Simulation summary

Compound; Symmetry; System; Theory; Remark; Hole mass (harmonic mean over directions) [m_e]
Cs4AuH3; Fmmm; Fmm2 order; r2SCAN; doubtful; 0.903
CS2; Pbcn; at 1 GPa; EV93; doubtful; 1.119